Simulation summary

oxygen vacancy near the a-Al2O3/a-In3GaZn2O8 interface, d = 5.4 Å from interface 1 into a-In3GaZn2O8, first shell 3 In / 1 Zn / HSE06 (remark: one site in one model; one charge is only metastable; the glass itself may hold the carrier; a nearby site is lower; a lower state of another sort isn't counted; not converged with the cell's size; a lower structure may be missing; this method missed its lab check) / trap energy ET − EV for the +2/0 transition, with respect to the a-In3GaZn2O8 valence band: 2.39 eV / CTL (+2/0) depth below the a-In3GaZn2O8 CBM: -0.13 eV / trap energy ET − EV for the +2/0 transition, with respect to the a-Al2O3 valence band: 2.26 eV / CTL (+2/0) depth below the a-Al2O3 CBM: 3.18 eV
pristine SrO-terminated (001) facet of SrTiO3 in its tetragonal phase, etch step *OH + *OH → *O + H2O(g) (H2O forming from OH and a neighbouring OH; once the site has reacted with 2 HBr), simulation cell with a 1.21 nm² cross-section parallel to the surface / ωB97M-V//r²SCAN+rVV10 (remark: not checked against measurements; a higher saddle may lie on the way; the initial surface may have a lower form; the product is barely a minimum; the saddle covers only a later part of the step; the saddle covers only part of the step) / reverse reaction barrier with the products still adsorbed: 0.05 eV
bare Ru(0001), tricarbonyl(trimethylenemethane)ruthenium adsorbed on a full inhibitor layer of benzaldehyde (bound by benzaldehyde → C7H5O* + ½ H2; 2.5 per nm²), 1.57 nm² cell, gas at 10 Pa / transition-state theory on r²SCAN+rVV10 (remark: not checked against measurements; with estimated vibrations) / common logarithm of the fraction of sites occupied by the intact molecule at equilibrium at 250 °C, disregarding reactions: -7.2
β-phase Ga2O3 (C2/m) at a doping level of 3.2×10²¹ cm⁻³ (Ta substituting for 8.33% of the Ga atoms), charge-neutral periodic doping, site bonded to 6 oxygen atoms, cell fixed to the undoped r2SCAN lattice, no spin-orbit interaction / r2SCAN (remark: not checked against measurements; dopant states pin the Fermi level, so the carrier count is an estimate) / Ta-projected weight of the conduction-band edge: 8.0 % / energy of the minority-spin conduction band edge relative to the majority-spin edge: 0.116 eV
O-vacancy center near the interface of a nitrided SiO2 gate dielectric on polar-oriented 4H-SiC, nitrided SiO2/4H-SiC(0001) interface 1 (Si face), 5.5 Å into the a-SiO2, site coordinated by 2 Si / r2SCAN (remark: one site in one model; one charge is only metastable; not converged with the cell's size; the same calculation in HSE06 missed its lab check) / +2/0 CTL referenced to the 4H-SiC VBM: -0.20 eV / +1/0 CTL referenced to the 4H-SiC VBM: -0.93 eV
amorphous In-Ga oxide (In:Ga = 2:1), In atom (bonded to 6 O; 3.34 Å from the defect) at interstitial H (charge -1; as a hydroxyl; nearest metals Ga at 2.4 Å, In at 2.6 Å, In at 2.6 Å, Ga at 2.8 Å and In at 2.9 Å) / LAK on r²SCAN geometries (remark: such values missed their lab check, which had only other elements; a learned potential made the glass; metals trap two of the electrons, and in HSE06 such forms are almost never as stable as charge +1) / indium-115 quadrupolar coupling C_Q: 182 MHz
elementary step CCHCHCHCCHCHC* → CCHCHCHC* + CHCHC* on Rh(111) at an I precoverage of 3.0 nm⁻², 1.01 nm² of surface per periodic cell / r²SCAN+rVV10//rev-vdW-DF2 (remark: the same calculation in rev-vdW-DF2 missed its lab check on clean surfaces' barriers; the slab's lower magnetic state isn't used) / activation energy (Ea) relative to the adsorbed reactant state: 1.26 eV / Ea,rev (from separately adsorbed products): 1.60 eV / ETS(covered) − ETS(clean), both relative to the gas phase: 0.77 eV
Zr [P63/mmc], W on Zr's site / PBEsol on r²SCAN geometries (remark: not checked against measurements) / impurity formation energy of W with μ_W = E_bulk(W): 1.41 eV
monoclinic Ga2O3, substitutional Te impurity at the O site, on O bonded to 3 Ga at 1.91 Å on average, magnetization 1 μB per cell at charge +5 and 0 μB per cell at charge +4 / DD-r²SCAN (remark: it has rearranged away from the named sites; one charge is never the lowest (negative U); the same atoms are lower as another defect; an unsure charge correction; such values missed their lab check) / Franck–Condon relaxation energy in charge state +5 after a vertical transition from charge state +4: 1.37 eV / S (q = +5, from the q = +4 geometry): 53 / effective phonon energy at charge +5, +5/+4 configuration coordinate: 22 meV / Franck–Condon relaxation energy in charge state +4 after a vertical transition from charge state +5: 1.40 eV / S (q = +4, from the q = +5 geometry): 59 / effective phonon energy at charge +4, +5/+4 configuration coordinate: 20 meV
monoclinic HfO2, Fe interstitial defect, 1 × 10^20 defects per cm^3, each with charge +3 and 3 unpaired electrons, no scattering by free carriers, mean over crystal directions / r²SCAN + T-matrix and Boltzmann transport (remark: this method missed its lab check on dopants that give free carriers; the defect's scattering is probably a little low; leaves out scattering by the defect's spin or reorientation; the host's anharmonic force constants fit less well than usual) / reduction in lattice thermal conductivity at 300 K: 22 % / extra thermal resistivity at T = 300 K: 21 m K/kW
the reaction Ru(dmbd)(CO)3* → Ru(CH3C(CH)C(CH2)CH3)(CO)3* + H* on Ru/Si-terminated CsCl-type RuSi(110), dmbd: 2,3-dimethylbutadiene / rev-vdW-DF2 (remark: this method missed its lab check; the barrier may be too low, as DFT didn't follow the whole path) / activation energy (Ea) relative to the adsorbed reactant state: 1.01 eV / ETS − E(gas-phase reactant): 0.21 eV
first transition state in the aqueous cleavage of the Si-O bond of Si(NHSiH3)2(OH)-OSiH3 (a cluster model of silicon oxynitride) by HF with H3O⁺, 3 further explicit waters, etchant at 1 mol/L, its parts already together, associative path; at this point: Si-F forms and H transfer / B3LYP-D4/C-PCM / Si–O distance to the leaving group: 1.618 Å / magnitude of the imaginary wavenumber: 60 cm-1 / incipient Si–F bond length: 2.592 Å / entering group–reaction centre–leaving group angle: 77 °
Si(111) with a full layer of H, one on each top Si atom, etch step (*Si)3SiH + HF(g) → (*Si)3SiF + H2(g) (HF replacing H), simulation cell with a 1.15 nm² cross-section parallel to the surface / ωB97M-V//r²SCAN+rVV10 with a CCSD(T) cluster correction (remark: not checked against measurements) / binding energy of the reactant on the surface before reaction (negative if bound): -0.10 eV / reaction energy from the separated reactants to the separated products: -0.91 eV / ΔE from separated reactants to adsorbed products, prior to desorption: -0.96 eV / energy to desorb the gaseous product: 0.05 eV
gaseous SiF2Br⁻, singlet, anion of: bromodifluorosilyl radical / ωB97X-D3(BJ) / stockholder (Hirshfeld) charge on Si: -0.01 e / Hirshfeld charge q(F) per atom: -0.29 e / stockholder (Hirshfeld) charge on Br: -0.42 e
bond scission of adsorbed CH3CH2CH3 that gives CH3CH2CH2* and H* on nickel (111) / harmonic transition-state theory on optB88-vdW//rev-vdW-DF2 (remark: the same calculation in rev-vdW-DF2 missed its lab check on barriers) / log10 of the rate constant of the forward reaction in s⁻¹ at 200 °C: 4.4 / log10 of the rate constant of the forward reaction in s⁻¹ at 300 °C: 5.7 / log10 of the rate constant of the forward reaction in s⁻¹ at 400 °C: 6.6 / log10 of the backward rate constant in site⁻¹ s⁻¹ at 300 °C and unit coverages: 8.3 / reactive sticking coefficient at 300 °C (log10): -5.7
pristine C54 TiSi2(001), F atom (bonded to Mo, and to 2 Ti of the surface) of intact adsorbed MoF6, 0.64 nm⁻² coverage / PBEsol ΔSCF on r²SCAN+rVV10 geometries (remark: not checked against measurements; the thin slab distorts; the surface is metastable, as it has a lower form; partly dissociated, with a bond stretched by over 18%; at best metastable, as a reacted form is lower; a bond of the surface opens) / BE(F 1s) + Φ(adsorbate-free surface) − BE(F 1s, F bonded to Mo in MoF6 gas): -3.87 eV
Σ13 (320)[001] symmetric tilt grain boundary in rock-salt TiN / RPBE (remark: not checked against measurements) / separation energy: 1.41 J/m^2
aqueous-phase Ge–Si bond scission by OH⁻ in the Ge(OSiH3)2(SiH3)-SiH3 model cluster for SiGe under native oxide, 1 M etchant, 3 more waters treated explicitly, associative channel / r²SCAN-D4/SMD//B3LYP-D4 (remark: this method missed its lab check) / reactant-complex free energy at 25 °C, referenced to the free reactants: 26.5 kJ/mol / Gibbs energy of activation for TS1 measured from the separated reactants (Ge-O formation and H transfer, 25 °C): 24.6 kJ/mol / Gibbs free energy of the first intermediate (adduct) relative to the separated reactants at 25 °C: -7.2 kJ/mol / ΔG(IM2) relative to isolated reactants (bond cleaved, new group on central atom, T = 25 °C): 69.3 kJ/mol / G_rel of the 3rd TS (H transfer, T = 25 °C, zero at separated reactants): 58.3 kJ/mol / relative free energy of the product complex (PC) at 25 °C, with the sum of the isolated reactants set to zero: -24.7 kJ/mol
inward diffusion of N at the Si-terminated hexagonal MoSi2(10-11) surface, 1.4 N atoms/nm², from its most stable site on the surface to that up to 2.15 Å deep / BEEF-vdW on rescaled rev-vdW-DF2 geometries (remark: not checked against measurements) / overall energy barrier without zero-point correction: 1.29 eV
the gas-phase dissociation IrH(PF3)3⁻ → Ir(PF3)3 + H⁻ / ωB97M-V//ωB97X-D3(BJ) (remark: not checked against measurements) / dissociation energy D_0: 4.92 eV
hexagonal B2Ta / RPBE + Boltzmann transport (remark: the same calculation in r2SCAN missed its lab check) / ρa(673 K), phonon-limited: 31.6 micro-ohm cm / electron-phonon resistivity at 673 K along [001]: 30.8 micro-ohm cm / phonon-limited electrical resistivity at 673 K, averaged over directions: 31.3 micro-ohm cm
orthorhombic Ni2Si [Pnma], F hopping between interstitial positions, F at the maximum of the energy profile for [010] diffusion, with 1 Si and 2 Ni as neighbors / r2SCAN (remark: rough, from a coarse k-mesh) / relaxation volume ΔV_rel: 13.7 Å3
GaN with SiO2 films on its polar faces, Si atom (bonded to 3 O at 1.55 to 1.64 Å and 1 N at 1.78 Å; 1.1 Å into the amorphous SiO2 from the interface at the N face (000-1) of GaN) in a stack / PBEsol ΔSCF on HSE06 geometries (remark: atoms' shifts narrowly missed their lab check; one small model of the interface; the frozen core made Si's shifts 12% too large in test molecules) / ΔBE(Si 2p) vs. the amorphous SiO2 interior mean: -0.76 eV / Si 2p BE shift due to initial-state effects, relative to the average BE inside the a-SiO2 layer: -0.20 eV / final-state screening component of the Si 2p XPS shift from the mean line in the bulk-like region of the amorphous SiO2: -0.56 eV
W(110) (clean surface), reaction MoO2Cl2 → MoO2Cl* + Cl* at a full inhibitor layer of acetic acid (bound by AcOH → C2H3O2* + ½ H2; 7.4 per nm²), less one molecule per cell,, cell footprint 1.48 nm² / r²SCAN+rVV10 (remark: an unconfirmed saddle; the inhibitors move aside, over an unknown barrier) / partial charge of the reacting W atom at the transition state from Bader analysis: 0.31 e / partial charge of the reacting Mo atom at the transition state from Bader analysis: 2.06 e / partial charge of the reacting Cl atom at the transition state from Bader analysis: -0.59 e